When Li/Y co-doped rocksalt ZnO with 16.7% Li and 16.7% Y on the cation sites (fully relaxed, single Zn32Li8Y8O48 SQS) is calculated with r2SCAN (remark: the same calculation in r2SCAN+rVV10 missed its lab check), the energy relative to the wurtzite-type (B4) structure is 42.3 meV per formula unit.

When zincblende Zn0.67Mg0.33O with 4.17% Be cation substitution (fully relaxed, single Zn30Mg16Be2O48 SQS) is calculated with r2SCAN+rVV10 (remark: not checked against measurements), the energy relative to the wurtzite-type (B4) structure is 24.7 meV per formula unit.

We ran HSE06 on r2SCAN+rVV10 geometries on Li/Al co-doped rocksalt ZnO with 8.33% Li and 8.33% Al on the cation sites (fully relaxed, single Zn40Li4Al4O48 SQS) (remark: the same calculation in r2SCAN+rVV10 missed its lab check) and found that its energy relative to the wurtzite-type (B4) structure is 179.0 meV per formula unit.

We ran r2SCAN+rVV10 on planar-constrained layered-hexagonal Al0.75Sc0.25N:As (As on 4.17% of anion sites) (fully relaxed, single Al36Sc12N46As2 SQS) (remark: not checked against measurements) and found that its energy relative to the wurtzite-type (B4) structure is 206.2 meV per formula unit.

We ran PBEsol on Li-Si codoped zincblende GaN with 4.17% and 8.33% of the cations replaced, respectively (fully relaxed, single Ga42Si4Li2N48 SQS) (remark: not checked against measurements) and found that its energy relative to the wurtzite-type (B4) structure is 38.1 meV per formula unit.

We ran r2SCAN on AlN, layered hexagonal, buckling suppressed by constraint, cation-site dopants Li (4.17%) and Si (8.33%) (fully relaxed, single Al42Si4Li2N48 SQS) (remark: not checked against measurements) and found that its energy relative to the wurtzite-type (B4) structure is 236.4 meV per formula unit.

We ran r2SCAN+rVV10 on scandium-doped, cation-deficient ZnO, hexagonal BN-like polymorph with planarity enforced, 8.33% dopant and 4.17% compensating vacancies on cation sites (fully relaxed, single Zn42Sc4O48 SQS) (remark: not checked against measurements) and found that its energy relative to the wurtzite-type (B4) structure is 52.5 meV per formula unit.

We ran LDA on GaN, layered hexagonal, buckling suppressed by constraint, cation-site dopants Sr (25%) and Ti (25%) (fully relaxed, single Ga24Sr12Ti12N48 SQS) (remark: not checked against measurements) and found that its energy relative to the wurtzite-type (B4) structure is 250.4 meV per formula unit.

When Li-P codoped zincblende AlN with 4.17% and 4.17% of the cations replaced, respectively (fully relaxed, single Al44Li2P2N48 SQS) is calculated with r2SCAN (remark: not checked against measurements), the energy relative to the wurtzite-type (B4) structure is 77.1 meV per formula unit.

When GaN, layered hexagonal, buckling suppressed by constraint, cation-site dopants Ca (8.33%) and Nb (4.17%) (fully relaxed, single Ga42Ca4Nb2N48 SQS) is calculated with PBEsol (remark: not checked against measurements), the energy relative to the wurtzite-type (B4) structure is 350.2 meV per formula unit.

We ran PBEsol on Be-Si codoped zincblende GaN with 25% and 25% of the cations replaced, respectively (fully relaxed, single Ga24Be12Si12N48 SQS) (remark: not checked against measurements) and found that its energy relative to the wurtzite-type (B4) structure is -15.2 meV per formula unit.

When rock salt ZnO with Se on 8.33% of the anion sites (fully relaxed Zn48O44Se4 supercell) is calculated with r2SCAN (remark: the same calculation in r2SCAN+rVV10 missed its lab check), the energy relative to the wurtzite-type (B4) structure is 284.6 meV per formula unit.

We ran HSE06 on r2SCAN+rVV10 geometries on vacancy-compensated Li-doped zinc-blende ZnO (4.17% of cation sites substituted, 2.08% of O sites vacant) (fully relaxed, single Zn46Li2O47 SQS) (remark: not checked against measurements) and found that its energy relative to the wurtzite-type (B4) structure is 23.2 meV per formula unit.

We ran r2SCAN+rVV10 on layered hexagonal (held flat) ZnO with In on 12.5% of the cation sites and compensating vacancies on 6.25% of the cation sites (stress-free, one quasi-random Zn39In6O48 cell) (remark: not checked against measurements) and found that its energy relative to the wurtzite-type (B4) structure is 53.1 meV per formula unit.

When Mg-Hf codoped zincblende AlN with 25% and 25% of the cations replaced, respectively (fully relaxed, single Al24Mg12Hf12N48 SQS) is calculated with LDA (remark: not checked against measurements), the energy relative to the wurtzite-type (B4) structure is 40.5 meV per formula unit.

We ran r2SCAN on rock salt ZnO with Se on 2.08% of the anion sites (fully relaxed Zn48O47Se supercell) (remark: the same calculation in r2SCAN+rVV10 missed its lab check) and found that its energy relative to the wurtzite-type (B4) structure is 237.3 meV per formula unit.